{"formula": "beta-silicon nitride", "case": "Pt_i defect, net spin 1 μB at charge +1 and 0 μB at charge 0", "xc": "DD-r²SCAN", "remark": "other motions may carry the capture; the carrier changes its orbital on the way; one vibration describes it poorly; such barriers missed their lab check, and real ones can be far lower", "Marcus capture barrier (electron capture at charge +1) [eV]": 1.97}
{"formula": "diamond cubic Si", "sg": "Fd-3m", "case": "C on Si's site next to a vacancy of Si, net spin 0 μB at charge 0 and 1 μB at charge -1", "xc": "DFT-HSE06", "remark": "the spin is unsure; may be a broken-symmetry spin state; such barriers missed their lab check, and real ones can be far lower", "Marcus capture barrier (hole capture at charge -1) [eV]": 0.53}
{"formula": "α-quartz SiO2", "sg": "P3221", "case": "Re on Si's site, net spin 1 μB at charge 0 and 2 μB at charge -1, in a metastable form at charge -1", "xc": "HISS", "remark": "such barriers missed their lab check, and real ones can be far lower", "Marcus capture barrier (electron capture at charge 0) [eV]": 0.17}
{"formula": "beta-gallium oxide", "sg": "C2/m", "case": "Te_O defect, on the O site with 4 Ga neighbours at a mean 2.01 Å, net spin 0 μB at charge +6 and 1 μB at charge +5, in a metastable form at charge +5", "xc": "DD-r²SCAN", "remark": "it has rearranged away from the named sites; the same atoms are lower as another defect; one charge is never the lowest (negative U); an unsure charge correction; one vibration describes it poorly; the host also self-traps holes; from an extrapolated curve; such barriers missed their lab check, and real ones can be far lower", "Marcus capture barrier (hole capture at charge +5) [eV]": 0.04}